Computed values

compound & space group & system & theory & remark & result \\
\hline
Ti$_{5}$Ru$_{7}$ & P$\bar{3}$m1, trigonal & - & MS0 & - & density of states within about 0.4 eV of the Fermi energy 1.026 states/eV per atom \\
Zr$_{5}$Ge$_{3}$ & P6$_{3}$/mcm, hexagonal & manganese-on-zirconium substitution (MnZr) (8-fold site), 1 out of 20 & r2SCAN meta-GGA & - & substitution energy 1.3 eV \\
K$_{2}$NaI$_{3}$ (100) & Immm, orthorhombic & film 9.5 angstroms in thickness & SCAN+rVV10 & - & ionisation energy 5.7 eV \\
In5NP3As & Cm & (010) surface, 8.1 Å film & HISS & - & calculated direct band gap 2.002 eV \\
Ca$_{3}$Hf$_{2}$TaN$_{6}$ & C2/m, monoclinic & - & r2SCAN meta-GGA & - & closest atom–atom distance 2.149 Å \\
Co3PdZr2Si4 & C222 & - & AM05 & doubtful: it includes the strain energy of another functional's geometry & energy of mixing ΔE$_{mix}$ (reference states: Co$_{2}$ZrSi$_{2}$ and Pd$_{2}$ZrSi$_{2}$, both in space group I4/mmm) 25.46 meV per atom \\
RbO$_{4}$Br & Pnma, orthorhombic & - & N12-SX & - & calculated direct band gap 5.945 eV \\
ordered CaSe$_{0.25}$Te$_{0.75}$ & Cmmm, orthorhombic & - & MACE-MPA-0 (machine-learned potential) & - & bulk elastic modulus 38 GPa \\
stannite Cu$_{2}$CdGeSe$_{4}$ & I$\bar{4}$2m, tetragonal & chlorine-on-selenium substitution (ClSe), 1 out of 16 & HSE06 hybrid DFT & - & calculated electronic gap between occupied and empty levels 0.503 eV; net spin magnetic moment per cell 1 μ_B; maximum local spin moment 0.205 μ_B \\
Mg$_{3}$Zn$_{4}$S$_{7}$ & Cm, monoclinic & neutral fluorine interstitial defect (F$_{\mathrm{i}}$), 42-atom supercell, referenced to the pure elements & r2SCAN+rVV10 & - & formation enthalpy -2.3 eV \\
Sn3GeSi2 & Cm & - & PET-OMat-S (machine-learned potential) & - & bulk elastic modulus 49 GPa \\
GaAlS$_{3}$ & R32, rhombohedral & - & r2SCAN+D3(BJ) & - & calculated widest band gap in the vicinity of the Fermi level 1.714 eV; calculated electronic gap between occupied and empty levels 1.714 eV \\
BaGe$_{7}$P$_{12}$ & R$\bar{3}$, rhombohedral & lead-on-phosphorus substitution (PbP) (site 1 of 2), 1 out of 24 & MACE-MPA-0+D3(BJ) (machine-learned potential) & - & substitution energy 1.0 eV \\
ordered Zr$_{0.5}$Ti$_{1.5}$Mn & P4/mmm, tetragonal & iron-on-manganese substitution (FeMn), 1 out of 8 & DFT (PBEsol) & - & substitution energy -0.4 eV \\
CaLa$_{2}$In$_{9}$ & P4/mmm, tetragonal & neutral indium vacancy (VIn) (site 1 of 4), 24-atom host supercell & r2SCAN meta-GGA & - & density of states within about 0.4 eV of the Fermi energy 0.476 states/eV per atom \\
ordered Mg$_{0.5}$Zn$_{0.5}$Se & I$\bar{4}$2d, tetragonal & silver-on-magnesium substitution (AgMg), 1 out of 8 & DFT-LDA & doubtful & net spin magnetic moment per cell 0.274 μ_B; maximum local spin moment 0.052 μ_B \\
Ti$_{3}$Ir$_{2}$Zn$_{3}$ & P$\bar{6}$2m, hexagonal & neutral zinc self-interstitial (Zn$_{\mathrm{i}}$), 24-atom supercell, referenced to the pure elements & mBEEF & doubtful: it includes the strain energy of another functional's geometry & formation enthalpy -0.4 eV \\
ordered Zn$_{0.125}$Cd$_{0.375}$Hg$_{0.5}$Te & Cm, monoclinic & - & Stillinger-Weber (force field) & - & bulk elastic modulus 44 GPa \\
Fe$_{3}$Pt$_{6}$Mn$_{2}$Ni & C2/m, monoclinic & - & r2SCAN meta-GGA & not the ground state & ΔE$_{f}$ -0.4 eV atom⁻¹ \\
theta-TaN & P$\bar{6}$m2, hexagonal & chromium-on-tantalum substitution (CrTa), 1 out of 18 & r2SCAN+rVV10 & doubtful: the cell isn't fully relaxed & substitution energy 2.3 eV \\
Fe$_{5}$Co$_{2}$Ni & Pm, monoclinic & neutral cobalt vacancy (VCo) (8-fold site), 32-atom supercell, referenced to the pure elements & PET-OMat-S (machine-learned potential) & - & formation enthalpy 1.8 eV \\
Cu3SbS4 & Pmn21 & Ge substituting for S (site 3 of 3), 1 in 16 & r2SCAN meta-GGA & - & substitution energy 1.6 eV \\
CaAuAl & P-62m & - & SOGGA & - & density of states within about 0.2 eV of the Fermi energy 0.536 states/eV per atom \\
TiNiAl2 & Cmcm & - & MACE-MPA-0 (machine-learned potential) & - & bulk elastic modulus 112 GPa \\
VIrCoGa & F$\bar{4}$3m, cubic & gold-on-cobalt substitution (Au$_{\mathrm{Co}}$), 1 out of 8 & PET-OMat-S (machine-learned potential) & - & substitution energy 1.5 eV \\
Ba$_{3}$OS$_{2}$ & P$\bar{3}$m1, trigonal & neutral sulfur vacancy (VS), 24-atom supercell, referenced to the pure elements & DFT (PBEsol) & - & formation enthalpy 4.4 eV \\
Cu$_{2}$BSe$_{3}$ (100) & Cmc2$_{1}$, orthorhombic & film 5.5 angstroms in thickness & BEEF-vdW & doubtful: it includes the strain energy of another functional's geometry & surface formation energy 0.3 J m⁻² \\
Ca2Pt3PdAl4 & P-4m2 & neutral Pt vacancy (4-fold site), 40-atom cell & AM05 & - & density of states within about 0.4 eV of the Fermi energy 0.464 states/eV per atom \\
MgZr$_{3}$N & Pm$\bar{3}$m, cubic & bismuth-on-zirconium substitution (BiZr), 1 out of 24 & vdW-DF2 & doubtful: it includes the strain energy of another functional's geometry & substitution energy 3.3 eV \\
Cs$_{2}$PdSb$_{2}$ & C2/c, monoclinic & iridium-on-palladium substitution (IrPd), 1 out of 6 & r2SCAN meta-GGA & - & substitution energy 1.6 eV \\
AcLaS4 & Cm & (010) surface, 5.2 Å film & DFT (PBEsol) & - & calculated band gap 2.4 eV \\
ordered Ge$_{1.5}$Si$_{3.5}$C & P3m1, trigonal & neutral carbon-on-silicon antisite (CSi) (site 1 of 7), 48-atom supercell, referenced to the pure elements & PET-OMAD-S (machine-learned potential) & - & formation enthalpy 0.9 eV \\